Calculated properties

Ag7 O28 P8 Zn1 in C2, #5
functional: HSE06 hybrid DFT
calculated bandgap energy: 2.16 eV

In3GaSnSb2Te in Cm
functional: HSE06 hybrid DFT
calculated bandgap energy: 0.42 eV

spiroffite (Mn2Te3O8)
functional: r2SCANh
calculated bandgap energy: 3.35 eV

γ-iron(III) oxyhydroxide in Cmcm, #63
functional: r2SCAN+U
calculated bandgap energy: 2.28 eV